DFT results

| Compound | Symmetry | System | Theory | Theoretical band-gap energy [eV] | measured |
|---|---|---|---|---|---|
| Mg2La3Ga | Cmmm | - | HISS | 0.00 | - |
| tetragonal V2AuCu | No. 123 | - | SG4 | 0.00 | - |
| orthorhombic ordered In0.25Ga0.5Al0.25As | No. 38 | - | HISS | 1.65 | - |
| tetragonal scandium tantalate | No. 119 | [001] axis strained uniaxially by -1.5% | HSE06 | 3.68 | - |
| cubic strontium scandate | No. 227 | cell parameters taken from CaSc2O4 | revM06 | 7.43 | - |
| monoclinic SbGa3Se4Te2 | No. 8 | - | vdW-DF-C09 | 0.74 | - |
| tetragonal ordered AgBr0.2I0.8 | No. 139 | biaxially strained by +2% in the (110) plane, cell otherwise fixed | DSH+SOC | 2.39 | - |
| InAlP2 | P3m1 | -2.25% uniaxial strain along [0001] | M08-SO | 4.05 | Al0.5In0.5P (alloy, F-43m): smallest direct gap = 2.61 eV (film, 6e+17 carriers per cm³, p-type cladding layer in laser structure, photoreflectance) |
| ZrSiO4 | F-43m | - | HSE06 | 6.41 | ZrSiO4 (phase not stated): band gap = 6.5 eV (approximate) |
| hexagonal Sc3CuAl3Ge2 | No. 189 | - | HSE06 | 0.00 | - |
| hexagonal molybdenum dinitride | No. 194 | P = 5 GPa | DD-RSH-CAM | 1.46 | - |
| tetragonal KMgP | No. 129 | - | LDA | 1.53 | - |
| monoclinic BePb2SnTe4 | No. 10 | - | PBEsol | 0.00 | - |
| orthorhombic BAl4As4Sb | No. 44 | - | r2SCAN | 0.59 | - |
| Sr2SiF8 | C2/m | +3% uniaxial strain along [001], other dimensions held | r2SCAN+D4 | 7.47 | - |
| Sr2AlNbO6 | Fm-3m | - | DD-PBE0 | 5.04 | - |